Relaxed structures from a DFT study of Al on Si's site near the interface of SiO2 on the polar faces of Al0.25Ga0.75N

They can include metastable forms and reference structures, such as a clean host or a free molecule. Learned potentials proposed many of the starting structures, and made any amorphous part.

A periodic cell (Al21Ga59H6N75O73Si32, charge +3), relaxed in r2SCAN:
266
Lattice="11.4786 0 0 -0.4415 11.4701 0 0.8757 -0.6175 24.9292" pbc="T T T"
N 2.247 8.838 0.421
N 8.411 7.192 0.524
N 4.555 11.063 0.643
N 9.338 4.158 0.668
N 6.184 4.873 0.741
N 3.236 5.703 0.721
N 0.097 6.449 0.666
N 5.345 7.923 0.694
N 0.977 3.385 0.841
N 10.697 9.562 0.815
N 7.703 10.331 0.803
N 1.803 0.393 0.859
N 10.307 1.125 0.915
N 7.166 1.894 0.864
N 4.077 2.69 0.975
Ga 1.858 7.022 1.242
Ga 10.235 7.71 1.217
Ga 4.02 9.274 1.242
Ga 3.66 0.854 1.339
Ga 11.097 4.701 1.31
Ga 7.97 5.399 1.256
Ga 7.143 8.523 1.319
Al 0.992 10.045 1.284
Ga 6.748 0.092 1.394
Ga 8.957 2.396 1.392
Ga 2.721 3.971 1.438
Al 4.961 6.156 1.378
Al 9.419 10.848 1.409
Al 0.523 1.653 1.452
Ga 5.856 3.161 1.514
N 7.987 5.452 3.24
N 1.927 7.018 3.238
N 10.229 7.727 3.199
N 4.058 9.23 3.228
N 1.053 9.985 3.195
N 6.728 0.095 3.321
N 3.672 0.858 3.296
N 0.578 1.65 3.315
N 8.927 2.414 3.339
N 11.125 4.699 3.265
N 4.963 6.219 3.277
N 7.108 8.494 3.258
N 9.392 10.796 3.288
N 5.864 3.208 3.42
N 2.76 4.002 3.367
Ga 10.733 9.505 3.847
Ga 1.895 0.33 3.876
Ga 10.274 1.128 3.909
Ga 4.075 2.662 3.948
Ga 0.982 3.446 3.937
Ga 9.353 4.219 3.91
Al 6.276 4.981 3.922
Al 3.217 5.756 3.902
Ga 0.124 6.488 3.856
Ga 8.472 7.226 3.876
Al 5.377 7.988 3.866
Al 2.333 8.76 3.877
Ga 7.62 10.275 3.915
Ga 4.522 11.023 3.921
Ga 7.171 1.886 3.971
N 1.9 0.355 5.825
N 10.281 1.13 5.846
N 6.293 4.986 5.819
N 3.2 5.773 5.809
N 0.155 6.469 5.837
N 8.489 7.257 5.832
N 5.381 8.037 5.777
N 2.368 8.753 5.805
N 10.737 9.53 5.799
N 7.161 1.858 5.905
N 4.082 2.666 5.887
N 0.962 3.466 5.873
N 9.412 4.233 5.862
N 7.59 10.32 5.865
N 4.562 11.023 5.884
Ga 0.577 1.647 6.447
Ga 8.95 2.422 6.445
Ga 2.753 3.979 6.448
Al 11.151 4.721 6.444
Al 1.896 6.999 6.414
Ga 10.268 7.753 6.431
Al 4.108 9.266 6.441
Ga 1.022 10.041 6.438
Ga 9.393 10.802 6.424
Al 6.734 0.103 6.465
Ga 3.669 0.861 6.466
Ga 5.865 3.205 6.488
Ga 8.047 5.477 6.505
Ga 4.979 6.26 6.498
Ga 7.144 8.517 6.48
N 11.164 4.7 8.337
N 1.913 6.987 8.323
N 6.748 0.127 8.358
N 3.656 0.912 8.429
N 0.623 1.615 8.391
N 8.966 2.417 8.368
N 2.8 3.945 8.393
N 10.252 7.784 8.38
N 7.124 8.499 8.446
N 4.16 9.245 8.358
N 1.04 10.108 8.417
N 9.41 10.803 8.359
N 5.85 3.247 8.45
N 8.02 5.461 8.464
N 5.046 6.261 8.497
Al 4.106 2.7 8.946
Ga 0.108 6.494 8.934
Ga 2.371 8.778 8.913
Al 1.927 0.401 8.981
Ga 10.295 1.131 8.96
Ga 7.201 1.924 9.007
Ga 1.022 3.423 9.014
Ga 9.404 4.194 9.024
Ga 3.26 5.713 9.03
Ga 10.728 9.551 9.017
Ga 7.64 10.305 8.984
Ga 4.555 11.057 8.993
Al 6.309 4.972 9.139
Ga 8.502 7.256 9.09
Al 5.417 8.024 9.137
N 4.078 2.743 10.809
N 1.951 0.419 10.933
N 10.303 1.155 10.866
N 7.273 1.935 10.945
N 9.437 4.138 10.95
N 0.141 6.538 10.858
N 2.353 8.738 10.882
N 7.681 10.322 10.897
N 0.995 3.357 10.961
N 3.194 5.76 11.021
N 8.534 7.265 11.03
N 10.76 9.595 11.01
N 4.542 11.05 10.971
N 6.323 4.962 11.114
N 5.366 8.101 11.11
Al 1.864 6.995 11.214
Ga 1.086 10.083 11.343
Ga 3.763 0.976 11.381
Ga 6.775 0.156 11.52
Al 0.549 1.599 11.534
Ga 11.208 4.719 11.511
Ga 9.41 10.875 11.527
Al 9.016 2.393 11.566
Ga 5.846 3.113 11.586
Ga 2.749 3.932 11.656
Ga 8.16 5.452 11.7
Ga 10.307 7.77 11.736
Ga 7.219 8.57 11.671
Al 3.998 9.358 11.666
Ga 4.969 6.265 11.794
O 5.328 2.052 13.044
O 11.775 1.094 13.174
H 2.758 3.838 13.185
O 11.465 5.191 13.243
H 10.532 7.911 13.249
O 3.123 9.684 13.179
O 6.991 -0.128 13.271
O 9.313 2.161 13.259
O 8.781 5.382 13.408
O 7.661 8.921 13.421
O 4.926 6.21 13.615
O 9.198 11.079 13.628
Si 10.357 1.148 13.947
Si 7.643 10.422 13.991
Si 10.181 5.26 14.202
Si 5.394 2.308 14.649
Si 3.295 9.344 14.758
O 6.542 3.469 14.879
O 3.865 2.706 15.026
Si 4.194 6.402 15.04
O 3.284 7.751 14.991
O 10.246 3.965 15.159
O 4.716 9.95 15.161
O 3.11 5.213 15.317
O 10.283 6.5 15.285
O 10.694 1.471 15.504
O 7.239 10.581 15.548
O 5.786 1.039 15.562
O 1.276 3.233 15.667
O 2.071 9.963 15.665
Si 2.837 3.688 15.796
Si 5.693 10.976 15.917
Si 11.188 2.966 15.983
O 8.02 5.509 16.118
Si 7.273 4.024 16.217
O 5.254 6.524 16.297
Si 9.184 6.62 16.442
O 11.051 9.874 16.613
O 8.896 8.205 16.699
O 8.26 2.91 16.866
Si 1.147 9.751 16.962
O 3.226 3.569 17.342
O 6.065 4.232 17.279
O 0.369 7.357 17.423
Si 9.691 9.432 17.433
O 5.42 10.699 17.473
O 10.775 3.223 17.557
O 1.47 8.158 17.565
Si 5.636 5.742 17.684
O 8.733 10.692 17.779
O 9.74 6.109 17.975
Si 9.262 2.954 18.147
O 1.644 10.607 18.239
O 6.989 6.262 18.511
Si 3.136 4.54 18.626
O 4.307 5.689 18.6
O 1.673 5.179 18.674
Al 11.697 6.055 18.695
O 10.258 8.944 18.876
Si 5.76 -0.274 18.981
O 9.335 1.579 18.964
Si 8.79 0.071 19.129
O 4.729 0.98 19.099
O 8.699 4.139 19.141
Si 8.436 5.739 19.057
O 7.223 0.196 19.448
Si 1.97 -0.33 19.787
O 2.241 1.259 19.816
O 3.561 3.508 19.797
O 4.894 9.887 19.897
Si 3.721 1.928 19.98
O 11.321 6.336 20.329
Si 10.292 9.756 20.292
O 8.726 6.538 20.416
O 11.586 10.708 20.381
O 9.025 10.754 20.376
O 2.621 10.536 20.821
Si 10.123 6.959 21.166
Si 4.029 9.91 21.256
O 10.276 8.561 21.356
O 4.36 1.855 21.461
O 5.413 -0.469 22.206
O 3.707 8.65 22.214
Si 5.118 1.164 22.645
O 10.03 6.37 22.687
O 1.583 7.289 23.174
O 6.07 8.624 23.192
O 6.437 1.761 23.314
O 5.262 4.009 23.31
O 8.7 4.039 23.346
O 11.438 4.232 23.271
O 2.698 4.645 23.348
O 10.11 1.891 23.375
O 7.335 6.23 23.428
O 1.467 0.862 23.476
O 4.656 6.518 23.493
O 8.667 8.327 23.514
Si 2.695 8.374 23.504
O 7.666 10.885 23.473
Ga 1.144 5.554 23.631
O 2.038 9.882 23.576
O 10.256 10.351 23.571
Ga 6.973 3.637 23.735
Si 8.871 6.749 23.735
Ga 5.972 10.327 23.705
O 4.012 0.751 23.776
Si 10.146 3.441 23.774
Ga 11.206 0.586 23.862
Si 4.15 5.004 23.853
Si 6.082 7.201 23.85
Si 2.628 -0.051 24.043
Si 8.788 9.855 23.953
H 1.892 2.768 24.744
H 11.522 9.027 24.721
H 8.011 1.239 24.768
H 5.01 2.13 24.893

A periodic cell (Al21Ga59H6N75O73Si32, charge +1), relaxed in r2SCAN:
266
Lattice="11.4786 0 0 -0.4415 11.4701 0 0.8757 -0.6175 24.9292" pbc="T T T"
N 2.262 8.83 0.428
N 8.436 7.176 0.508
N 4.574 11.052 0.646
N 9.355 4.148 0.667
N 6.199 4.865 0.74
N 3.251 5.694 0.726
N 0.114 6.441 0.67
N 5.364 7.913 0.693
N 0.992 3.378 0.844
N 10.713 9.556 0.822
N 7.721 10.331 0.814
N 1.82 0.388 0.862
N 10.325 1.122 0.919
N 7.182 1.887 0.866
N 4.091 2.68 0.973
Ga 10.251 7.702 1.228
Ga 11.111 4.694 1.322
Ga 7.987 5.392 1.261
Ga 1.873 7.013 1.257
Ga 7.168 8.513 1.318
Ga 4.039 9.264 1.254
Al 1.007 10.04 1.297
Ga 6.764 0.087 1.409
Ga 3.678 0.845 1.351
Ga 8.973 2.39 1.406
Ga 2.736 3.961 1.449
Al 4.977 6.148 1.385
Al 9.436 10.845 1.424
Al 0.539 1.647 1.464
Ga 5.87 3.154 1.52
N 8 5.447 3.239
N 1.94 7.013 3.242
N 10.243 7.721 3.201
N 4.071 9.223 3.231
N 1.068 9.979 3.199
N 6.741 0.09 3.327
N 3.687 0.851 3.299
N 0.592 1.642 3.319
N 8.941 2.407 3.343
N 11.137 4.691 3.268
N 4.975 6.214 3.278
N 7.123 8.488 3.255
N 9.407 10.791 3.294
N 5.876 3.203 3.42
N 2.773 3.996 3.37
Ga 1.907 0.326 3.893
Ga 10.288 1.122 3.928
Ga 9.364 4.213 3.924
Al 6.289 4.976 3.931
Al 3.229 5.75 3.913
Ga 0.133 6.481 3.871
Ga 8.484 7.221 3.888
Al 5.393 7.983 3.876
Al 2.345 8.756 3.891
Ga 10.745 9.5 3.863
Ga 7.634 10.27 3.93
Ga 4.537 11.019 3.938
Ga 7.184 1.882 3.985
Ga 4.088 2.657 3.962
Ga 0.993 3.438 3.951
N 1.914 0.348 5.829
N 6.303 4.982 5.82
N 3.21 5.768 5.81
N 0.167 6.461 5.84
N 8.501 7.254 5.836
N 5.392 8.035 5.78
N 2.381 8.748 5.809
N 10.753 9.523 5.806
N 10.295 1.123 5.856
N 7.172 1.851 5.909
N 4.093 2.66 5.89
N 0.972 3.456 5.876
N 9.423 4.225 5.866
N 7.602 10.317 5.873
N 4.576 11.016 5.89
Al 1.907 6.994 6.425
Ga 10.282 7.749 6.449
Ga 9.41 10.794 6.445
Al 6.747 0.099 6.486
Ga 3.679 0.854 6.484
Ga 0.591 1.637 6.471
Ga 8.964 2.411 6.462
Ga 5.877 3.198 6.5
Ga 2.76 3.972 6.462
Al 11.162 4.711 6.455
Ga 8.06 5.472 6.517
Ga 4.989 6.256 6.512
Ga 7.157 8.513 6.497
Al 4.12 9.262 6.459
Ga 1.035 10.038 6.461
N 11.173 4.691 8.336
N 1.921 6.983 8.323
N 6.754 0.126 8.373
N 3.665 0.908 8.432
N 0.638 1.603 8.409
N 8.971 2.405 8.376
N 5.856 3.243 8.449
N 2.805 3.939 8.394
N 10.264 7.782 8.389
N 4.166 9.247 8.37
N 1.056 10.109 8.429
N 9.425 10.793 8.373
N 8.026 5.458 8.465
N 5.05 6.262 8.501
N 7.127 8.498 8.454
Ga 0.112 6.487 8.943
Ga 2.376 8.773 8.931
Al 1.948 0.399 9.026
Ga 10.302 1.124 8.976
Ga 7.203 1.926 9.027
Al 4.109 2.696 8.954
Ga 1.025 3.419 9.033
Ga 9.409 4.186 9.024
Ga 3.262 5.707 9.041
Ga 10.747 9.549 9.046
Ga 7.649 10.301 8.997
Ga 4.559 11.063 9.022
Al 6.314 4.966 9.138
Ga 8.507 7.254 9.098
Al 5.42 8.027 9.151
N 4.087 2.744 10.796
N 10.313 1.148 10.879
N 9.436 4.129 10.936
N 0.153 6.523 10.86
N 2.361 8.722 10.89
N 7.696 10.316 10.907
N 1.987 0.421 10.976
N 7.266 1.938 10.972
N 1.002 3.349 10.973
N 3.2 5.753 11.024
N 8.539 7.26 11.032
N 10.793 9.594 11.036
N 4.551 11.055 10.993
N 6.32 4.95 11.095
N 5.36 8.104 11.13
Al 1.869 6.98 11.224
Ga 1.125 10.085 11.425
Ga 6.801 0.139 11.522
Ga 3.81 1.007 11.494
Ga 11.202 4.705 11.514
Ga 9.43 10.865 11.531
Al 0.561 1.59 11.55
Al 9.027 2.393 11.56
Ga 5.831 3.102 11.589
Ga 2.753 3.919 11.667
Ga 8.163 5.433 11.667
Ga 10.321 7.759 11.74
Ga 7.233 8.562 11.674
Al 3.983 9.372 11.672
Ga 4.982 6.245 11.782
O 5.15 1.995 13.043
O 2.987 9.794 13.149
O 11.769 1.076 13.19
H 2.806 3.805 13.186
O 11.416 5.198 13.243
H 10.544 7.895 13.25
O 6.995 -0.09 13.286
O 9.311 2.157 13.254
O 8.716 5.332 13.382
O 7.638 8.925 13.43
O 4.999 6.091 13.602
O 9.186 11.073 13.659
Si 10.344 1.145 13.951
Si 7.623 10.425 13.997
Si 10.113 5.275 14.178
Si 5.289 2.262 14.657
O 3.256 7.698 14.696
Si 3.223 9.305 14.697
O 6.463 3.409 14.809
Si 4.176 6.38 14.956
O 4.672 9.886 15.057
O 3.808 2.686 15.155
O 10.184 3.996 15.157
O 10.163 6.545 15.214
O 3.093 5.209 15.27
O 10.657 1.492 15.505
O 7.173 10.555 15.55
O 5.689 0.977 15.553
O 1.213 3.256 15.639
Si 2.761 3.725 15.82
O 2.083 9.763 15.767
Si 5.613 10.909 15.868
Si 11.126 3 15.976
O 7.844 5.612 15.956
Si 7.183 4.1 16.101
O 5.14 6.638 16.27
Si 9.046 6.696 16.348
O 8.835 8.318 16.571
O 11.114 9.803 16.66
O 8.19 3.038 16.801
O 5.955 4.311 17.146
Si 1.182 9.594 17.095
O 0.569 7.063 17.172
O 3.017 3.715 17.396
Si 9.683 9.447 17.379
O 5.289 10.574 17.412
O 10.711 3.231 17.543
Si 5.598 5.822 17.616
O 8.803 10.78 17.686
O 9.491 6.22 17.848
O 1.412 8.118 17.894
Si 9.177 3.062 18.097
O 1.712 10.581 18.274
O 6.902 6.331 18.476
O 4.34 5.745 18.613
Si 3.213 4.58 18.733
Al 0.753 6.508 18.835
Si 5.726 -0.381 18.917
O 9.167 1.673 18.901
O 10.159 8.956 18.859
Si 8.775 0.128 19.02
Si 8.376 5.823 18.976
O 4.728 0.892 19.069
O 8.61 4.214 19.11
O 1.867 5.288 19.173
O 7.201 0.076 19.323
O 3.774 3.451 19.745
Si 1.99 -0.338 19.798
O 2.272 1.257 19.83
O 4.869 9.82 19.894
Si 3.778 1.876 19.958
Si 10.237 9.816 20.243
O 11.346 6.649 20.274
O 9.046 10.898 20.297
O 8.699 6.575 20.367
O 11.598 10.677 20.361
O 2.628 10.547 20.869
Si 10.066 7.07 21.101
Si 4.034 9.892 21.268
O 4.405 1.798 21.445
O 10.093 8.676 21.358
O 5.447 -0.502 22.206
O 3.711 8.634 22.23
Si 5.151 1.131 22.644
O 10.022 6.415 22.614
O 1.592 7.287 23.184
O 6.079 8.606 23.186
O 6.461 1.745 23.315
O 5.268 3.985 23.319
O 8.713 4.032 23.348
O 11.432 4.26 23.266
O 10.145 1.893 23.366
O 2.709 4.64 23.352
O 7.351 6.216 23.422
O 1.488 0.856 23.478
O 4.678 6.498 23.495
Si 2.703 8.368 23.523
O 7.686 10.871 23.473
Ga 1.157 5.555 23.637
O 8.659 8.319 23.556
O 2.043 9.873 23.588
O 10.276 10.345 23.592
Ga 6.986 3.63 23.739
Si 8.893 6.738 23.713
Ga 5.996 10.303 23.715
O 4.037 0.725 23.769
Si 10.161 3.44 23.776
Ga 11.226 0.583 23.875
Si 4.163 4.99 23.861
Si 6.101 7.186 23.852
Si 2.646 -0.06 24.048
Si 8.808 9.849 23.968
H 1.908 2.761 24.748
H 11.536 9.025 24.729
H 8.024 1.23 24.771
H 5.021 2.123 24.891

A periodic cell (Al21Ga59H6N75O73Si32, charge +2, net moment 1 μB), relaxed in HSE06:
266
Lattice="11.4786 0 0 -0.4415 11.4701 0 0.8757 -0.6175 24.9292" pbc="T T T"
N 2.249 8.842 0.424
N 8.408 7.203 0.529
N 9.336 4.165 0.665
N 6.182 4.875 0.74
N 3.235 5.705 0.721
N 0.099 6.454 0.671
N 5.343 7.929 0.701
N 4.552 11.068 0.651
N 0.975 3.387 0.846
N 10.696 9.568 0.817
N 7.698 10.337 0.809
N 1.803 0.395 0.864
N 10.303 1.133 0.917
N 7.162 1.9 0.867
N 4.075 2.69 0.977
Ga 10.236 7.715 1.231
Ga 11.095 4.704 1.32
Ga 7.967 5.404 1.263
Ga 1.859 7.025 1.253
Ga 7.14 8.528 1.333
Ga 4.018 9.28 1.256
Al 0.99 10.046 1.295
Ga 6.745 0.101 1.407
Ga 3.658 0.858 1.359
Ga 8.953 2.404 1.402
Ga 2.721 3.971 1.445
Al 4.959 6.158 1.384
Al 9.418 10.854 1.418
Al 0.519 1.655 1.462
Ga 5.851 3.166 1.523
N 7.981 5.454 3.235
N 1.923 7.02 3.236
N 10.225 7.727 3.199
N 4.052 9.232 3.229
N 1.05 9.985 3.197
N 6.722 0.099 3.323
N 3.668 0.86 3.302
N 0.573 1.649 3.317
N 8.921 2.418 3.337
N 11.119 4.701 3.263
N 4.958 6.221 3.275
N 7.102 8.498 3.259
N 9.386 10.798 3.287
N 5.858 3.211 3.42
N 2.756 4.005 3.366
Ga 1.889 0.332 3.885
Ga 10.266 1.131 3.912
Ga 0.975 3.449 3.94
Ga 9.347 4.221 3.918
Al 6.272 4.983 3.927
Al 3.212 5.758 3.908
Ga 0.117 6.487 3.864
Ga 8.463 7.227 3.882
Al 5.372 7.989 3.871
Al 2.329 8.759 3.884
Ga 10.725 9.506 3.852
Ga 7.612 10.28 3.921
Ga 4.519 11.026 3.931
Ga 7.166 1.892 3.98
Ga 4.07 2.668 3.958
N 1.895 0.351 5.825
N 10.273 1.129 5.839
N 6.287 4.984 5.815
N 3.195 5.77 5.806
N 0.151 6.464 5.832
N 8.48 7.254 5.826
N 5.376 8.035 5.772
N 2.363 8.749 5.802
N 10.729 9.525 5.794
N 7.154 1.859 5.903
N 4.076 2.664 5.888
N 0.956 3.464 5.866
N 9.405 4.232 5.857
N 7.582 10.32 5.86
N 4.556 11.021 5.883
Ga 0.566 1.645 6.442
Ga 8.947 2.42 6.448
Al 11.144 4.713 6.445
Al 1.891 6.993 6.414
Ga 10.261 7.747 6.428
Al 4.105 9.261 6.438
Ga 1.013 10.036 6.434
Ga 9.386 10.802 6.421
Al 6.731 0.103 6.467
Ga 3.662 0.859 6.469
Ga 5.86 3.204 6.493
Ga 2.743 3.975 6.45
Ga 8.043 5.475 6.508
Ga 4.975 6.257 6.497
Ga 7.14 8.517 6.48
N 11.154 4.69 8.328
N 1.907 6.981 8.319
N 4.154 9.24 8.348
N 9.396 10.801 8.35
N 6.737 0.128 8.351
N 3.646 0.906 8.429
N 0.609 1.613 8.378
N 8.956 2.415 8.363
N 5.842 3.247 8.447
N 2.791 3.939 8.386
N 10.24 7.77 8.367
N 7.117 8.497 8.437
N 1.027 10.098 8.407
N 8.01 5.456 8.459
N 5.039 6.258 8.485
Ga 10.279 1.129 8.947
Al 4.098 2.704 8.941
Ga 0.093 6.485 8.921
Ga 2.366 8.772 8.896
Al 1.906 0.398 8.952
Ga 7.192 1.924 9.004
Ga 1.01 3.42 9.01
Ga 9.39 4.189 9.021
Ga 3.256 5.705 9.023
Ga 10.701 9.539 8.991
Ga 7.623 10.302 8.975
Ga 4.553 11.048 8.981
Al 6.304 4.972 9.138
Ga 8.486 7.247 9.085
Al 5.415 8.018 9.123
N 4.081 2.725 10.8
N 0.142 6.522 10.841
N 1.924 0.403 10.899
N 10.294 1.148 10.852
N 7.267 1.93 10.938
N 9.425 4.138 10.945
N 2.343 8.736 10.868
N 7.663 10.322 10.887
N 0.995 3.348 10.953
N 3.193 5.755 11.006
N 8.526 7.253 11.022
N 10.734 9.579 10.979
N 4.53 11.037 10.962
N 6.314 4.963 11.11
N 5.367 8.089 11.089
Al 1.861 6.984 11.172
Ga 3.731 0.953 11.29
Ga 1.05 10.066 11.263
Ga 6.772 0.151 11.515
Al 0.535 1.593 11.505
Al 9.016 2.39 11.537
Ga 11.201 4.707 11.497
Ga 9.397 10.868 11.485
Ga 5.847 3.107 11.569
Ga 7.226 8.565 11.648
Al 4.003 9.332 11.64
Ga 2.744 3.918 11.652
Ga 8.165 5.441 11.693
Ga 10.304 7.754 11.71
Ga 4.964 6.258 11.775
O 5.371 2.121 13.071
O 11.774 1.088 13.151
O 9.318 2.171 13.237
H 2.802 3.839 13.178
O 11.444 5.191 13.232
H 10.559 7.89 13.225
O 3.194 9.57 13.193
O 6.966 -0.136 13.272
O 8.76 5.405 13.424
O 7.662 8.921 13.405
O 4.898 6.261 13.612
O 9.183 11.088 13.609
Si 10.353 1.148 13.909
Si 7.633 10.42 13.961
Si 10.165 5.268 14.183
Si 5.416 2.33 14.66
Si 3.329 9.313 14.772
O 6.537 3.506 14.937
O 3.885 2.682 15.072
Si 4.214 6.388 15.053
O 3.32 7.747 15.129
O 10.249 3.982 15.162
O 4.691 9.995 15.22
O 3.129 5.202 15.326
O 10.294 6.494 15.3
O 10.701 1.479 15.471
O 7.249 10.564 15.532
O 5.838 1.065 15.572
O 2.054 9.939 15.632
O 1.286 3.23 15.661
Si 2.849 3.677 15.791
Si 5.723 11.001 15.917
Si 11.194 2.968 15.951
O 8.039 5.497 16.183
Si 7.285 4.016 16.265
O 5.292 6.464 16.306
Si 9.201 6.61 16.449
O 11.038 9.869 16.603
O 8.904 8.19 16.727
O 8.279 2.895 16.887
Si 1.135 9.804 16.919
O 3.21 3.579 17.348
O 6.106 4.208 17.362
Si 9.678 9.436 17.436
O 10.799 3.216 17.541
O 0.419 7.389 17.461
O 5.482 10.736 17.486
O 1.448 8.163 17.586
Si 5.654 5.721 17.711
O 8.732 10.696 17.792
O 9.783 6.112 17.993
Si 9.296 2.948 18.146
O 1.633 10.61 18.214
O 7.003 6.259 18.54
Si 3.134 4.543 18.628
O 4.313 5.685 18.613
O 1.674 5.198 18.675
Al 11.662 5.991 18.721
O 10.277 8.954 18.866
Si 5.794 -0.253 18.991
O 9.373 1.58 18.973
Si 8.808 0.083 19.142
O 4.752 0.99 19.109
O 8.745 4.14 19.141
Si 8.452 5.732 19.064
O 7.249 0.223 19.478
Si 1.984 -0.335 19.769
O 2.259 1.249 19.8
O 3.548 3.507 19.798
O 4.93 9.908 19.908
Si 3.731 1.93 19.978
O 11.32 6.329 20.343
Si 10.308 9.757 20.287
O 8.738 6.537 20.416
O 11.605 10.701 20.365
O 9.049 10.757 20.376
O 2.637 10.508 20.776
Si 10.123 6.96 21.178
O 10.288 8.561 21.343
Si 4.044 9.911 21.256
O 4.354 1.855 21.461
O 5.399 -0.464 22.219
O 3.712 8.654 22.209
Si 5.108 1.17 22.652
O 10.016 6.388 22.695
O 1.603 7.293 23.177
O 6.064 8.63 23.204
O 6.423 1.775 23.31
O 5.272 4.038 23.299
O 8.698 4.038 23.345
O 11.429 4.263 23.271
O 2.708 4.655 23.347
O 10.137 1.912 23.364
O 7.335 6.246 23.437
O 1.466 0.849 23.483
O 4.654 6.532 23.505
O 8.664 8.341 23.516
Si 2.709 8.377 23.514
O 7.657 10.887 23.483
Ga 1.157 5.56 23.648
O 2.064 9.888 23.573
O 10.242 10.364 23.58
Ga 6.973 3.649 23.744
Ga 5.966 10.33 23.721
O 4.003 0.764 23.778
Si 10.149 3.457 23.778
Si 8.865 6.768 23.75
Ga 11.204 0.595 23.877
Si 4.156 5.015 23.859
Si 6.08 7.21 23.866
Si 8.781 9.865 23.97
Si 2.63 -0.05 24.056
H 11.52 9.038 24.727
H 8.004 1.242 24.774
H 1.889 2.761 24.752
H 5.008 2.121 24.897
